PBEsol (partly with r2SCAN force constants) + T-matrix and Boltzmann transport gives $\mathrm{B_{O}}$ in MgO (q = +3, B relaxed off-site to a vacancy–interstitial-like geometry, no electron–phonon scattering, defect density 1e20 cm⁻³) (remark: the same calculation in r2SCAN missed its lab check on dopants that give free carriers) a mode-averaged phonon scattering rate at 2 THz due solely to defect-induced mass disorder of 0.0040 ns⁻¹, a mode-averaged phonon scattering rate at 3 THz due solely to defect-induced mass disorder of 0.019 ns⁻¹, a mode-averaged phonon scattering rate at 4 THz due solely to defect-induced mass disorder of 0.056 ns⁻¹, a mode-averaged phonon scattering rate at 6 THz due solely to defect-induced mass disorder of 0.22 ns⁻¹, a mode-averaged phonon scattering rate at 8 THz due solely to defect-induced mass disorder of 0.32 ns⁻¹ and a mode-averaged phonon scattering rate at 12 THz due solely to defect-induced mass disorder of 12 ns⁻¹.

PBEsol (partly with r2SCAN force constants) + T-matrix and Boltzmann transport gives $\mathrm{B_{Si}}$ in zinc blende Ge$_{0.5}$Si$_{0.5}$ (ordered cell, defect charge -1, defect density 1e20 cm⁻³, scattering by free carriers not included) (remark: the same calculation in r2SCAN missed its lab check on dopants that give free carriers; the real, disordered material conducts heat much less well) a mode-averaged phonon scattering rate at 0.5 THz due solely to defect-induced mass disorder of 0.00067 ns⁻¹, a mode-averaged phonon scattering rate at 1 THz due solely to defect-induced mass disorder of 0.011 ns⁻¹, a mode-averaged phonon scattering rate at 1.5 THz due solely to defect-induced mass disorder of 0.064 ns⁻¹, a mode-averaged phonon scattering rate at 2 THz due solely to defect-induced mass disorder of 0.30 ns⁻¹, a mode-averaged phonon scattering rate at 3 THz due solely to defect-induced mass disorder of 3.6 ns⁻¹ and a mode-averaged phonon scattering rate at 4 THz due solely to defect-induced mass disorder of 3.7 ns⁻¹.

HSE06 (partly with r2SCAN force constants) + T-matrix and Boltzmann transport gives Cu on C's site in 3C-SiC (F-43m) (charge +3, Cu relaxed off the site, like an interstitial beside a vacancy, no free-carrier scattering, 1e20 defects/cm³) (remark: the same calculation in r2SCAN missed its lab check on dopants that give free carriers; from a small supercell, whose images affect the defect strongly) a mode-averaged phonon scattering rate at 2 THz due solely to defect-induced mass disorder of 0.25 ns⁻¹, a mode-averaged phonon scattering rate at 3 THz due solely to defect-induced mass disorder of 1.6 ns⁻¹, a mode-averaged phonon scattering rate at 4 THz due solely to defect-induced mass disorder of 7.1 ns⁻¹, a mode-averaged phonon scattering rate at 6 THz due solely to defect-induced mass disorder of 110 ns⁻¹, a mode-averaged phonon scattering rate at 8 THz due solely to defect-induced mass disorder of 120 ns⁻¹ and a mode-averaged phonon scattering rate at 12 THz due solely to defect-induced mass disorder of 51 ns⁻¹.

HSE06 (partly with r2SCAN force constants) + T-matrix and Boltzmann transport gives $\mathrm{Ge_{B}}$ in cubic BAs (net charge +1 per defect, number density 1 x 10^20/cm^3, scattering by free charge carriers excluded) (remark: the same calculation in r2SCAN missed its lab check on dopants that give free carriers; from a small supercell, whose images affect the defect strongly) a mode-averaged phonon scattering rate at 1.5 THz due solely to defect-induced mass disorder of 0.17 ns⁻¹, a mode-averaged phonon scattering rate at 2 THz due solely to defect-induced mass disorder of 0.61 ns⁻¹, a mode-averaged phonon scattering rate at 3 THz due solely to defect-induced mass disorder of 5.3 ns⁻¹, a mode-averaged phonon scattering rate at 4 THz due solely to defect-induced mass disorder of 40 ns⁻¹, a mode-averaged phonon scattering rate at 6 THz due solely to defect-induced mass disorder of 25 ns⁻¹ and a mode-averaged phonon scattering rate at 8 THz due solely to defect-induced mass disorder of 15 ns⁻¹.

PBEsol (partly with r2SCAN force constants) + T-matrix and Boltzmann transport gives Sn on Ga's site in β-Ga2O3 (C2/m) (octahedral Ga site, charge +1, no free-carrier scattering, 1e20 defects/cm³) (remark: the same calculation in r2SCAN missed its lab check on dopants that give free carriers; the longest shear waves are probably too slow) a mode-averaged phonon scattering rate at 1 THz due solely to defect-induced mass disorder of 0.050 ns⁻¹.

HSE06 (partly with r2SCAN force constants) + T-matrix and Boltzmann transport predicts that $\mathrm{O_{Si}}$ in Si (uncharged, O shifted off its lattice site, akin to an interstitial next to a vacancy, 1E20 defects per cm³) (remark: the same calculation in r2SCAN missed its lab check; from a small supercell, whose images affect the defect strongly) has a mode-averaged phonon scattering rate at 1 THz due solely to defect-induced mass disorder of 0.0047 ns⁻¹, a mode-averaged phonon scattering rate at 1.5 THz due solely to defect-induced mass disorder of 0.025 ns⁻¹, a mode-averaged phonon scattering rate at 2 THz due solely to defect-induced mass disorder of 0.083 ns⁻¹, a mode-averaged phonon scattering rate at 3 THz due solely to defect-induced mass disorder of 0.57 ns⁻¹, a mode-averaged phonon scattering rate at 4 THz due solely to defect-induced mass disorder of 3.6 ns⁻¹ and a mode-averaged phonon scattering rate at 6 THz due solely to defect-induced mass disorder of 12 ns⁻¹.

HSE06 (partly with r2SCAN force constants) + T-matrix and Boltzmann transport gives $\mathrm{Sb_{Ga}}$ in GaInZnO$_{4}$ (R3m) (ordered approximant, 1×10²⁶ neutral defects/m³) (remark: the same calculation in r2SCAN missed its lab check; the real, disordered material conducts heat much less well) a mode-averaged phonon scattering rate at 0.5 THz due solely to defect-induced mass disorder of 0.0030 ns⁻¹, a mode-averaged phonon scattering rate at 1 THz due solely to defect-induced mass disorder of 0.049 ns⁻¹, a mode-averaged phonon scattering rate at 1.5 THz due solely to defect-induced mass disorder of 0.28 ns⁻¹, a mode-averaged phonon scattering rate at 2 THz due solely to defect-induced mass disorder of 0.97 ns⁻¹, a mode-averaged phonon scattering rate at 3 THz due solely to defect-induced mass disorder of 1.9 ns⁻¹ and a mode-averaged phonon scattering rate at 4 THz due solely to defect-induced mass disorder of 24 ns⁻¹.

PBEsol (partly with r2SCAN force constants) + T-matrix and Boltzmann transport predicts that O on N's site in beta-Si3N4 (P63/m) (2c (on the threefold axis) N site, charge -1, no free-carrier scattering, 1e20 defects/cm³) (remark: the same calculation in r2SCAN missed its lab check on dopants that give free carriers; this method makes the pure crystal's conductivity far too high) has a mode-averaged phonon scattering rate at 2 THz due solely to defect-induced mass disorder of 0.00078 ns⁻¹, a mode-averaged phonon scattering rate at 3 THz due solely to defect-induced mass disorder of 0.0048 ns⁻¹, a mode-averaged phonon scattering rate at 4 THz due solely to defect-induced mass disorder of 0.010 ns⁻¹, a mode-averaged phonon scattering rate at 6 THz due solely to defect-induced mass disorder of 0.081 ns⁻¹, a mode-averaged phonon scattering rate at 8 THz due solely to defect-induced mass disorder of 0.46 ns⁻¹ and a mode-averaged phonon scattering rate at 12 THz due solely to defect-induced mass disorder of 3.9 ns⁻¹.

HSE06 (partly with r2SCAN force constants) + T-matrix and Boltzmann transport gives Ti on Hf's site in monoclinic HfO2 (P21/c) (neutral, 1e20 defects/cm³) (remark: the same calculation in r2SCAN missed its lab check; the host's anharmonic force constants fit less well than usual) a mode-averaged phonon scattering rate at 1.5 THz due solely to defect-induced mass disorder of 0.55 ns⁻¹, a mode-averaged phonon scattering rate at 2 THz due solely to defect-induced mass disorder of 1.7 ns⁻¹, a mode-averaged phonon scattering rate at 3 THz due solely to defect-induced mass disorder of 11 ns⁻¹, a mode-averaged phonon scattering rate at 4 THz due solely to defect-induced mass disorder of 34 ns⁻¹, a mode-averaged phonon scattering rate at 6 THz due solely to defect-induced mass disorder of 48 ns⁻¹ and a mode-averaged phonon scattering rate at 8 THz due solely to defect-induced mass disorder of 26 ns⁻¹.

PBEsol (partly with r2SCAN force constants) + T-matrix and Boltzmann transport predicts that $\mathrm{In_{Al}}$ in corundum (Al$_{2}$O$_{3}$) (charge q = 0, n$_{def}$ = 1×10²⁰ cm⁻³) (remark: the same calculation in r2SCAN missed its lab check) has a mode-averaged phonon scattering rate at 2 THz due solely to defect-induced mass disorder of 1.2 ns⁻¹, a mode-averaged phonon scattering rate at 3 THz due solely to defect-induced mass disorder of 11 ns⁻¹, a mode-averaged phonon scattering rate at 4 THz due solely to defect-induced mass disorder of 100 ns⁻¹, a mode-averaged phonon scattering rate at 6 THz due solely to defect-induced mass disorder of 130 ns⁻¹, a mode-averaged phonon scattering rate at 8 THz due solely to defect-induced mass disorder of 72 ns⁻¹ and a mode-averaged phonon scattering rate at 12 THz due solely to defect-induced mass disorder of 38 ns⁻¹.

PBEsol (partly with r2SCAN force constants) + T-matrix and Boltzmann transport gives Mg on C's site in C (Fd-3m) (charge +1, 3 unpaired electrons, no free-carrier scattering, 1e20 defects/cm³) (remark: the same calculation in r2SCAN missed its lab check on dopants that give free carriers; leaves out scattering by the defect's spin or reorientation; from a small supercell, whose images affect the defect strongly) a mode-averaged phonon scattering rate at 4 THz due solely to defect-induced mass disorder of 0.050 ns⁻¹, a mode-averaged phonon scattering rate at 6 THz due solely to defect-induced mass disorder of 0.29 ns⁻¹, a mode-averaged phonon scattering rate at 8 THz due solely to defect-induced mass disorder of 1.1 ns⁻¹, a mode-averaged phonon scattering rate at 12 THz due solely to defect-induced mass disorder of 11 ns⁻¹, a mode-averaged phonon scattering rate at 16 THz due solely to defect-induced mass disorder of 64 ns⁻¹ and a mode-averaged phonon scattering rate at 24 THz due solely to defect-induced mass disorder of 46 ns⁻¹.

PBEsol (partly with r2SCAN force constants) + T-matrix and Boltzmann transport predicts that $\mathrm{F_{P}}$ in zinc blende BP (F-43m) (neutral, F relaxed off-center, defect concentration 1 × 10²⁰ cm⁻³) (remark: the same calculation in r2SCAN missed its lab check; from a small supercell, whose images affect the defect strongly) has a mode-averaged phonon scattering rate at 1.5 THz due solely to defect-induced mass disorder of 0.0056 ns⁻¹, a mode-averaged phonon scattering rate at 2 THz due solely to defect-induced mass disorder of 0.018 ns⁻¹, a mode-averaged phonon scattering rate at 3 THz due solely to defect-induced mass disorder of 0.093 ns⁻¹, a mode-averaged phonon scattering rate at 4 THz due solely to defect-induced mass disorder of 0.31 ns⁻¹, a mode-averaged phonon scattering rate at 6 THz due solely to defect-induced mass disorder of 2.2 ns⁻¹ and a mode-averaged phonon scattering rate at 8 THz due solely to defect-induced mass disorder of 10 ns⁻¹.

r2SCAN + T-matrix and Boltzmann transport gives Re on Ga's site in zinc-blende GaAs (F-43m) (neutral, 1e20 defects/cm³) (remark: this method missed its lab check) a mode-averaged phonon scattering rate at 0.5 THz due solely to defect-induced mass disorder of 0.034 ns⁻¹, a mode-averaged phonon scattering rate at 1 THz due solely to defect-induced mass disorder of 0.90 ns⁻¹, a mode-averaged phonon scattering rate at 1.5 THz due solely to defect-induced mass disorder of 17 ns⁻¹, a mode-averaged phonon scattering rate at 2 THz due solely to defect-induced mass disorder of 61 ns⁻¹, a mode-averaged phonon scattering rate at 3 THz due solely to defect-induced mass disorder of 23 ns⁻¹ and a mode-averaged phonon scattering rate at 4 THz due solely to defect-induced mass disorder of 8.2 ns⁻¹.

r2SCAN + T-matrix and Boltzmann transport gives $\mathrm{K_{Ga}}$ in GaN (net charge -2 per defect, number density 1 x 10^20/cm^3, scattering by free charge carriers excluded) (remark: this method missed its lab check on dopants that give free carriers) a mode-averaged phonon scattering rate at 1 THz due solely to defect-induced mass disorder of 0.0085 ns⁻¹, a mode-averaged phonon scattering rate at 1.5 THz due solely to defect-induced mass disorder of 0.043 ns⁻¹, a mode-averaged phonon scattering rate at 2 THz due solely to defect-induced mass disorder of 0.14 ns⁻¹, a mode-averaged phonon scattering rate at 3 THz due solely to defect-induced mass disorder of 0.73 ns⁻¹, a mode-averaged phonon scattering rate at 4 THz due solely to defect-induced mass disorder of 3.0 ns⁻¹ and a mode-averaged phonon scattering rate at 6 THz due solely to defect-induced mass disorder of 24 ns⁻¹.

PBEsol (partly with r2SCAN force constants) + T-matrix and Boltzmann transport gives $\mathrm{P_{Al}}$ in AlSb (charge q = 0, n$_{def}$ = 1×10²⁰ cm⁻³) (remark: the same calculation in r2SCAN missed its lab check; from a small supercell, whose images affect the defect strongly) a mode-averaged phonon scattering rate at 0.5 THz due solely to defect-induced mass disorder of 9.1e-05 ns⁻¹, a mode-averaged phonon scattering rate at 1 THz due solely to defect-induced mass disorder of 0.0021 ns⁻¹, a mode-averaged phonon scattering rate at 1.5 THz due solely to defect-induced mass disorder of 0.032 ns⁻¹, a mode-averaged phonon scattering rate at 2 THz due solely to defect-induced mass disorder of 0.11 ns⁻¹ and a mode-averaged phonon scattering rate at 3 THz due solely to defect-induced mass disorder of 0.038 ns⁻¹.

HSE06 (partly with r2SCAN force constants) + T-matrix and Boltzmann transport gives $\mathrm{Cr_{Be}}$ in wurtzite BeO (defect conc. 1E20/cm3, q = -1, 5 unpaired e⁻, excl. free-carrier scattering) (remark: the same calculation in r2SCAN missed its lab check on dopants that give free carriers; leaves out scattering by the defect's spin or reorientation) a mode-averaged phonon scattering rate at 3 THz due solely to defect-induced mass disorder of 1.5 ns⁻¹, a mode-averaged phonon scattering rate at 4 THz due solely to defect-induced mass disorder of 6.9 ns⁻¹, a mode-averaged phonon scattering rate at 6 THz due solely to defect-induced mass disorder of 130 ns⁻¹, a mode-averaged phonon scattering rate at 8 THz due solely to defect-induced mass disorder of 180 ns⁻¹, a mode-averaged phonon scattering rate at 12 THz due solely to defect-induced mass disorder of 53 ns⁻¹ and a mode-averaged phonon scattering rate at 16 THz due solely to defect-induced mass disorder of 77 ns⁻¹.

r2SCAN + T-matrix and Boltzmann transport predicts that $\mathrm{Ge_{As}}$ in InAs (net charge -1 per defect, number density 1 x 10^20/cm^3, scattering by free charge carriers excluded) (remark: this method missed its lab check on dopants that give free carriers; the change in the bonds probably reaches beyond the atoms calculated; the host's gap nearly or wholly closes in this functional) has a mode-averaged phonon scattering rate at 0.5 THz due solely to defect-induced mass disorder of 2.5e-05 ns⁻¹, a mode-averaged phonon scattering rate at 1 THz due solely to defect-induced mass disorder of 0.00065 ns⁻¹, a mode-averaged phonon scattering rate at 1.5 THz due solely to defect-induced mass disorder of 0.0099 ns⁻¹ and a mode-averaged phonon scattering rate at 2 THz due solely to defect-induced mass disorder of 0.0078 ns⁻¹.

HSE06 (partly with r2SCAN force constants) + T-matrix and Boltzmann transport predicts that $\mathrm{O_{P}}$ in cubic AlP (charge state -1, off-center O, free-carrier scattering neglected, defect concentration 1×10²⁰ cm⁻³) (remark: the same calculation in r2SCAN missed its lab check on dopants that give free carriers) has a mode-averaged phonon scattering rate at 1 THz due solely to defect-induced mass disorder of 0.010 ns⁻¹, a mode-averaged phonon scattering rate at 1.5 THz due solely to defect-induced mass disorder of 0.054 ns⁻¹, a mode-averaged phonon scattering rate at 2 THz due solely to defect-induced mass disorder of 0.18 ns⁻¹, a mode-averaged phonon scattering rate at 3 THz due solely to defect-induced mass disorder of 1.2 ns⁻¹, a mode-averaged phonon scattering rate at 4 THz due solely to defect-induced mass disorder of 5.9 ns⁻¹ and a mode-averaged phonon scattering rate at 6 THz due solely to defect-induced mass disorder of 15 ns⁻¹.

HSE06 (partly with r2SCAN force constants) + T-matrix and Boltzmann transport gives Fe on Al's site in zinc-blende AlAs (F-43m) (neutral, 5 unpaired electrons, 1e20 defects/cm³) (remark: the same calculation in r2SCAN missed its lab check; leaves out scattering by the defect's spin or reorientation) a mode-averaged phonon scattering rate at 0.5 THz due solely to defect-induced mass disorder of 0.0024 ns⁻¹, a mode-averaged phonon scattering rate at 1 THz due solely to defect-induced mass disorder of 0.045 ns⁻¹, a mode-averaged phonon scattering rate at 1.5 THz due solely to defect-induced mass disorder of 0.31 ns⁻¹, a mode-averaged phonon scattering rate at 2 THz due solely to defect-induced mass disorder of 1.8 ns⁻¹, a mode-averaged phonon scattering rate at 3 THz due solely to defect-induced mass disorder of 13 ns⁻¹ and a mode-averaged phonon scattering rate at 4 THz due solely to defect-induced mass disorder of 7.7 ns⁻¹.

HSE06 (partly with r2SCAN force constants) + T-matrix and Boltzmann transport gives $\mathrm{O_{Ge}}$ in Ge (q = -2, O relaxed off-site to a vacancy–interstitial-like geometry, no electron–phonon scattering, defect density 1e20 cm⁻³) (remark: the same calculation in r2SCAN missed its lab check on dopants that give free carriers; rough, as its electronic state depends on the k-points; rough, as an atom is too loosely held to be harmonic; rough, as it relaxed to another structure than r2SCAN's; that move may be an artifact of one k-point) a mode-averaged phonon scattering rate at 0.5 THz due solely to defect-induced mass disorder of 0.0062 ns⁻¹, a mode-averaged phonon scattering rate at 1 THz due solely to defect-induced mass disorder of 0.10 ns⁻¹, a mode-averaged phonon scattering rate at 1.5 THz due solely to defect-induced mass disorder of 0.57 ns⁻¹, a mode-averaged phonon scattering rate at 2 THz due solely to defect-induced mass disorder of 3.3 ns⁻¹, a mode-averaged phonon scattering rate at 3 THz due solely to defect-induced mass disorder of 23 ns⁻¹ and a mode-averaged phonon scattering rate at 4 THz due solely to defect-induced mass disorder of 40 ns⁻¹.

PBEsol (partly with r2SCAN force constants) + T-matrix and Boltzmann transport gives $\mathrm{Si_{Ga}}$ in GaSb (net charge +1 per defect, number density 1 x 10^20/cm^3, scattering by free charge carriers excluded) (remark: the same calculation in r2SCAN missed its lab check on dopants that give free carriers; the host's gap nearly or wholly closes in this functional) a mode-averaged phonon scattering rate at 0.5 THz due solely to defect-induced mass disorder of 0.0080 ns⁻¹, a mode-averaged phonon scattering rate at 1 THz due solely to defect-induced mass disorder of 0.19 ns⁻¹, a mode-averaged phonon scattering rate at 1.5 THz due solely to defect-induced mass disorder of 3.2 ns⁻¹, a mode-averaged phonon scattering rate at 2 THz due solely to defect-induced mass disorder of 7.9 ns⁻¹ and a mode-averaged phonon scattering rate at 3 THz due solely to defect-induced mass disorder of 1.2 ns⁻¹.

HSE06 (partly with r2SCAN force constants) + T-matrix and Boltzmann transport predicts that $\mathrm{Y_{Ga}}$ in GaP (charge q = 0, n$_{def}$ = 1×10²⁰ cm⁻³) (remark: the same calculation in r2SCAN missed its lab check; from a small supercell, whose images affect the defect strongly) has a mode-averaged phonon scattering rate at 0.5 THz due solely to defect-induced mass disorder of 0.00068 ns⁻¹, a mode-averaged phonon scattering rate at 1 THz due solely to defect-induced mass disorder of 0.013 ns⁻¹, a mode-averaged phonon scattering rate at 1.5 THz due solely to defect-induced mass disorder of 0.087 ns⁻¹, a mode-averaged phonon scattering rate at 2 THz due solely to defect-induced mass disorder of 0.47 ns⁻¹ and a mode-averaged phonon scattering rate at 3 THz due solely to defect-induced mass disorder of 7.6 ns⁻¹.

r2SCAN + T-matrix and Boltzmann transport gives Pb on Al's site in wurtzite AlN (P63mc) (charge -1, no free-carrier scattering, 1e20 defects/cm³) (remark: this method missed its lab check on dopants that give free carriers) a mode-averaged phonon scattering rate at 2 THz due solely to defect-induced mass disorder of 11 ns⁻¹, a mode-averaged phonon scattering rate at 3 THz due solely to defect-induced mass disorder of 250 ns⁻¹, a mode-averaged phonon scattering rate at 4 THz due solely to defect-induced mass disorder of 460 ns⁻¹, a mode-averaged phonon scattering rate at 6 THz due solely to defect-induced mass disorder of 81 ns⁻¹, a mode-averaged phonon scattering rate at 8 THz due solely to defect-induced mass disorder of 56 ns⁻¹ and a mode-averaged phonon scattering rate at 12 THz due solely to defect-induced mass disorder of 77 ns⁻¹.

HSE06 (partly with r2SCAN force constants) + T-matrix and Boltzmann transport predicts that P on O's site in wurtzite ZnO (P63mc) (charge -1, no free-carrier scattering, 1e20 defects/cm³) (remark: the same calculation in r2SCAN missed its lab check on dopants that give free carriers; the change in the bonds probably reaches beyond the atoms calculated; the longest shear waves are probably too slow) has a mode-averaged phonon scattering rate at 0.5 THz due solely to defect-induced mass disorder of 0.00056 ns⁻¹ and a mode-averaged phonon scattering rate at 1 THz due solely to defect-induced mass disorder of 0.0081 ns⁻¹.

PBEsol (partly with r2SCAN force constants) + T-matrix and Boltzmann transport predicts that $\mathrm{Sn_{In}}$ in InN (net charge +1 per defect, number density 1 x 10^20/cm^3, scattering by free charge carriers excluded) (remark: the same calculation in r2SCAN missed its lab check on dopants that give free carriers; the host's gap nearly or wholly closes in this functional) has a mode-averaged phonon scattering rate at 0.5 THz due solely to defect-induced mass disorder of 2.5e-05 ns⁻¹, a mode-averaged phonon scattering rate at 1 THz due solely to defect-induced mass disorder of 0.00042 ns⁻¹, a mode-averaged phonon scattering rate at 1.5 THz due solely to defect-induced mass disorder of 0.0025 ns⁻¹, a mode-averaged phonon scattering rate at 2 THz due solely to defect-induced mass disorder of 0.010 ns⁻¹, a mode-averaged phonon scattering rate at 3 THz due solely to defect-induced mass disorder of 0.096 ns⁻¹ and a mode-averaged phonon scattering rate at 4 THz due solely to defect-induced mass disorder of 0.11 ns⁻¹.